DFT results

We ran DFT-LDA on Fe₃GaMg₂ (R-3m) and found that its near-Fermi-level density of states (DOS, window half-width ≈ 0.2 eV) is 0.979 states/eV per atom, its spin polarization near the Fermi level is -43.11 % and its largest atomic spin magnetic moment is 2.060 μ_B. When Ti₂W₅ (Fmmm) (biaxially strained by -2.25% in the (001) plane, cell otherwise fixed) is calculated with r2SCAN meta-GGA, the near-Fermi-level density of states (DOS, window half-width ≈ 0.2 eV) is 0.821 states/eV per atom, the strain-induced change in total energy is 32.77 meV/atom and the average in-plane stress (tensile positive) is -14.82 GPa. We ran DFT (PBEsol) on C₂Si₃ (I-4m2) and found that its near-Fermi-level density of states (DOS, window half-width ≈ 0.2 eV) is 0.410 states/eV per atom. When Ni₂Te (Cmcm) (at the lattice parameters of Ni₂Se) is calculated with vdW-DF-cx, the near-Fermi-level density of states (DOS, window half-width ≈ 0.2 eV) is 1.008 states/eV per atom. When S₂Se₂Te₂Zr₃ (P-3m1) (biaxially strained by +2% in the (0001) plane, cell otherwise fixed) is calculated with rev-vdW-DF2, the near-Fermi-level density of states (DOS, window half-width ≈ 0.2 eV) is 0.201 states/eV per atom, the strain-induced change in total energy is 7.792 meV/atom and the average in-plane stress (tensile positive) is 2.312 GPa. We ran DFT-LDA on CoGa₅Y (P4/mmm) and found that its near-Fermi-level density of states (DOS, window half-width ≈ 0.2 eV) is 0.258 states/eV per atom. When rhombohedral perovskite CuLaO₃ (-1% uniaxial strain parallel to [0001]) is calculated with DFT (PBEsol), the near-Fermi-level density of states (DOS, window half-width ≈ 0.2 eV) is 0.270 states/eV per atom, the strain-induced change in total energy is 0.773 meV/atom and the axial stress under uniaxial loading (tensile positive) is -1.985 GPa. We ran r2SCAN meta-GGA on Sc4IrCo3 (P4/mmm) (remark: doubtful: the average over energy may be far from the value at the Fermi level itself, and can even change the other way) and found that its near-Fermi-level density of states (DOS, window half-width ≈ 0.2 eV) is 0.376 states/eV per atom. We ran DFT (PBEsol) on Ba2RuHgN (P4/mmm) and found that its near-Fermi-level density of states (DOS, window half-width ≈ 0.2 eV) is 0.508 states/eV per atom. We ran PBEsol+D3(BJ) on Cd₂Cl₂Te (P-3m1) and found that its near-Fermi-level density of states (DOS, window half-width ≈ 0.2 eV) is 0.077 states/eV per atom. We ran r2SCAN meta-GGA on Ga₂La (P6/mmm) (under uniaxial strain of +2% in the [1-100] direction, other dimensions fixed) and found that its near-Fermi-level density of states (DOS, window half-width ≈ 0.2 eV) is 0.460 states/eV per atom, its average band velocity magnitude at EF is 5.140 10⁵ m/s, its strain-induced change in total energy is 4.792 meV/atom and its axial stress under uniaxial loading (tensile positive) is 3.175 GPa. When HfNbPtS6 (P3m1) (-1.5% biaxial strain in the (0001) plane) is calculated with TASK, the near-Fermi-level density of states (DOS, window half-width ≈ 0.2 eV) is 0.229 states/eV per atom. When Ge₂RuZr₂ (P4/mbm) (+1% uniaxial strain parallel to [110]) is calculated with AM05, the near-Fermi-level density of states (DOS, window half-width ≈ 0.2 eV) is 0.357 states/eV per atom. When InSSbTe₂ (Imm2) is calculated with vdW-DF-C09, the near-Fermi-level density of states (DOS, window half-width ≈ 0.2 eV) is 0.482 states/eV per atom. We ran HSE06+D3(BJ) on Bi2Te3-type In2Te3 (R-3m) (+2.25% shear strain between [1-100] and [11-20]) and found that its near-Fermi-level density of states (DOS, window half-width ≈ 0.2 eV) is 0.171 states/eV per atom, its strain-induced change in total energy is 1.239 meV/atom and its stress in shear is 0.612 GPa. When HfSn₂Te₆ (C2/m) (-1.5% uniaxial strain parallel to [001]) is calculated with rev-vdW-DF2 (remark: doubtful), the near-Fermi-level density of states (DOS, window half-width ≈ 0.2 eV) is 0.656 states/eV per atom. We ran HSE06 hybrid DFT on Ba₂CoNPt (P4/mmm) (remark: not the ground state; doubtful) and found that its near-Fermi-level density of states (DOS, window half-width ≈ 0.2 eV) is 0.303 states/eV per atom, its Hill shear modulus is 29.13 GPa, its Hill-averaged Young's modulus is 76.91 GPa, its elastic stiffness coefficient c11 is 115.3 GPa, its elastic stiffness coefficient c12 is 39.24 GPa and its elastic stiffness coefficient c13 is 27.90 GPa. We ran WC on C₂CrMo₃N₂ (P3m1) and found that its near-Fermi-level density of states (DOS, window half-width ≈ 0.2 eV) is 0.387 states/eV per atom. When Co₃Ge₃NiSiTi₂ (P1) (+1% uniaxial strain parallel to [100]) is calculated with DFT (PBEsol), the near-Fermi-level density of states (DOS, window half-width ≈ 0.2 eV) is 0.770 states/eV per atom, the strain-induced change in total energy is 0.920 meV/atom and the axial stress under uniaxial loading (tensile positive) is 2.084 GPa. When ErAgIn (P-62m) is calculated with DFT (PBEsol), the near-Fermi-level density of states (DOS, window half-width ≈ 0.2 eV) is 2.800 states/eV per atom, the spin polarization near the Fermi level is -75.66 % and the largest atomic spin magnetic moment is 2.503 μ_B. When CoNiP (P4/nmm) (-1.5% biaxial strain in the (100) plane) is calculated with r2SCAN meta-GGA (remark: doubtful: the average over energy may be far from the value at the Fermi level itself, and can even change the other way), the near-Fermi-level density of states (DOS, window half-width ≈ 0.2 eV) is 0.163 states/eV per atom. We ran DFT (PBEsol) on Ta4AlSn (I422) and found that its near-Fermi-level density of states (DOS, window half-width ≈ 0.2 eV) is 0.714 states/eV per atom, its Hill shear modulus is 79.21 GPa, its Hill-averaged Young's modulus is 208.0 GPa, its elastic stiffness coefficient c11 is 264.5 GPa, its elastic stiffness coefficient c12 is 179.3 GPa and its elastic stiffness coefficient c13 is 120.0 GPa. We ran r²SCAN+rVV10 on MnSe₂ (R-3m) (at the lattice parameters of MnS₂) and found that its near-Fermi-level density of states (DOS, window half-width ≈ 0.2 eV) is 0.398 states/eV per atom, its spin polarization near the Fermi level is 25.51 % and its largest atomic spin magnetic moment is 3.092 μ_B. When unstrained MnSe2 (cubic, Pa-3) is measured, the ordered moment is 5 μB (for Mn, 4.2 K). We ran vdW-DF2 on ordered Sn₂Ge₀.₅Si₀.₅C (Pm) (P = 8 GPa) and found that its near-Fermi-level density of states (DOS, window half-width ≈ 0.2 eV) is 0.207 states/eV per atom.